First-principles data

| Crystal | Space group | observed | Functional | Result |
|---|---|---|---|---|
| AsNOTh$_{2}$ | I$\bar{4}$m2 | - | HSE06 | calculated direct band gap 1.31 eV; calculated band gap including spin-orbit coupling 1.09 eV; theoretical density 9.72 g cm⁻³; energy above the convex hull of competing phases 13 meV/atom |
| Mg2B2O5 | P-1 | density 2.92 g/cm³ (triclinic) | PBE0 | calculated direct band gap 7.99 eV; theoretical density 2.91 g cm⁻³; energy above the convex hull of competing phases -11 meV/atom |
| BiSeCl | Pnma | - | HSE06 | calculated direct band gap 2.54 eV |
| ordered CdI$_{0.5}$Cl$_{0.5}$ | P3m1 | - | HSE06 | calculated direct band gap 2.81 eV |
| wurtzite BrLi | - | BrLi (rock salt, Fm-3m): band gap 7.6 eV (mostly low-temperature values) | HSE06 | calculated direct band gap 6.16 eV |
| stibnite S$_{3}$Sb$_{2}$ | - | smallest direct gap 1.72 eV (single crystal, optical absorption) | HSE06 | calculated direct band gap 2.01 eV |
| Br$_{6}$PbRb$_{4}$ | R$\bar{3}$c | - | r2SCAN+rVV10 | calculated direct band gap 4.35 eV |
| Na$_{2}$O$_{6}$TeV | P2$_{1}$/c | - | r2SCAN | calculated direct band gap 0.59 eV |